Calculations on gaseous SiI3OCH(CH2N(CH3)2)(CH3) with PBE0-D3(BJ) yield a μ of 3.49 D, a highest occupied molecular orbital energy of -6.62 eV, a calculated HOMO/LUMO gap, ΔE(H-L) of 4.88 eV, a zero-point vibrational energy of 463.0 kJ mol⁻¹ and a S°(298 K) of 548 J/(mol K).
With LAK ΔSCF on r2SCAN geometries, we obtain for an O atom (bonded to 3 Hf at 2.06 to 2.25 Å and 1 La at 2.38 Å; bonded to the added La; 4.4 Å into the monoclinic HfO2(010) from the electrode's outer plane) at La on Hf's site (2.8 Å into the monoclinic HfO2(010) from the electrode's outer plane) in a stack of m-HfO2(010) with TiN(001) top and bottom electrodes (remark: atoms' shifts narrowly missed their lab check; one small model of the interface; the stack has a lower, rebuilt form; the oxide's binding energies are probably too high) an O 1s CEBE (zero at EF, scale calibrated to one measured line) of 531.24 eV.
Calculations on the aqueous equilibrium [Cu(C2H7NO)(H2O)]⁺ ⇌ [Cu(C2H7NO)(OH)] + H⁺ (ligand, in any protonation state: ethanolamine) with r2SCAN-D4/SMD//B3LYP-D4 with 12 explicit outer waters (remark: the same calculation in ωB97M-V/SMD missed its lab check; the method's mean absolute error on like measurements is 2.6 log units) yield a pK_a at 25 °C of 3.8.
Calculations on a pair of neutral Ar and Te atoms in vacuum (lowest electronic state found, head-on collision, vs. center-of-mass energy) with scalar-relativistic Hartree-Fock (remark: not checked against measurements) yield a distance of closest approach at 1 eV of 2.715 Å, a distance of closest approach at 3 eV of 2.247 Å, a distance of closest approach at 10 eV of 1.782 Å, a distance of closest approach at 30 eV of 1.475 Å, a distance of closest approach at 100 eV of 1.152 Å and a distance of closest approach at 300 eV of 0.857 Å.
With r2SCAN ΔSCF, we obtain for the (Te_{Si}–O_{i}) defect complex in elemental silicon (charge 0, atom: O with 2 Si at 1.60 to 1.63 Å, part of the defect) (remark: such values missed their lab check; one k-point can split like atoms by about 0.3 eV; less sure, as charge may have moved towards the hole) an O 1s BE shift referenced to the O_i defect with charge 0 of 0.40 eV and a final-state screening term in ΔEB(O 1s) relative to O_i(q = 0) of -0.03 eV.
With ωB97M-V//ωB97X-D3(BJ), we obtain for the gas-phase dissociation SO2I2⁺ (in loosely held pieces) → SOI2 + O⁺ (remark: not checked against measurements) a 0 K dissociation energy of 9.84 eV.
Calculations on gas-phase negative ion formation via e⁻ + CHFBrI → CHFI + Br⁻ with PBE0-D3(BJ)//ωB97X-D3(BJ) (remark: not checked against measurements) yield a thermochemical onset at 0 K of -0.56 eV.
Calculations on the reaction C4H9O2* + H2 → C4H10O2 + H* at a full inhibitor layer of butanal (bound by butanal + H* → C4H9O*; 3.0 per nm²) on hydroxylated monoclinic ZrO2(-111) with 4.5 bridging OH nm⁻² (A = 1.33 nm², P = 10 Pa) with transition-state theory on rev-vdW-DF2//r2SCAN+rVV10 (remark: r2SCAN+rVV10 missed its lab check on layers' densities and losses; the reference surface relaxed to a lower form) yield an Arrhenius activation energy of the surface reaction starting from the adsorbed state at 250 °C of 1.28 eV, a decadic logarithm of the rate coefficient in s⁻¹ for reaction out of the adsorbed state at 250 °C of -1.5, a decadic logarithm of the reverse reaction rate constant, k in s⁻¹, at 250 °C of 11.8, an Arrhenius desorption energy E_des of the gaseous product, T = 250 °C of 1.36 eV, a log10 k_des (k_des in s⁻¹) for the gaseous product at 250 °C of 5.2 and a base-10 logarithm of the reactive sticking coefficient, 250 °C of -21.5.